{"formula": "Ga4AlNP4", "sg": "R3m", "xc": "PBEsol+D3", "calculated band gap [eV]": 0.18}
{"formula": "InGaSb2", "sg": "P3m1", "case": "+4.5% shear strain between [11-20] and [1-100]", "xc": "DFT-HSE06", "remark": "doubtful: it includes the strain energy of another functional's geometry", "energy relative to the unstrained cell [meV/atom]": 4.567}